First-principles data

MgSiO3 (C2/m, #12) (+0.75% uniaxial strain along [010]) was studied in HSE06@PBE, where its theoretical E_g equals 6.24 eV. As measured, unstrained MgSiO3 (enstatite, Pbca) has a band gap of 8.8 eV (300 K, normal-incidence specular reflectance). Hg2SSe (P3m1, #156) (-3% biaxial strain in the (0001) plane) was studied in r2SCANh (remark: doubtful: the k-mesh, or the interpolation on it, may be too coarse), where its theoretical E_g equals 0.25 eV.